transition-state theory on ωB97M-V//r2SCAN+rVV10 predicts that the reaction O-H* + Ru(EtCp)2 → O-Ru(EtCp)* + EtCpH (Ru(EtCp)2 = bis(ethylcyclopentadienyl)ruthenium) at a full inhibitor layer of (dimethylamino)trimethylsilane (bound by SiMe3(NMe2) + H* → SiC3H9* + C2H7N; 2.8 per nm²), less one molecule per cell, on amorphous SiO₂ with 4.1 OH/nm² (supercell area 1.45 nm², p_gas = 10 Pa) (remark: not checked against measurements; one patch of a glass that a learned potential made; the slab has a lower form; with estimated vibrations) has a Arrhenius activation energy of the reaction from the adsorbed state (250 °C) of 2.73 eV, a log10 of the rate constant of the reaction from the adsorbed state in s⁻¹ (250 °C) of -15.2, a log10 of the reverse rate constant in s⁻¹ (250 °C) of 2.3, a Arrhenius activation energy of desorption of the gaseous product (250 °C) of 1.20 eV, a log10 of the rate constant of desorption of the gaseous product in s⁻¹ (250 °C) of 6.2 and a log10 of the reaction probability per collision (250 °C) of -26.0.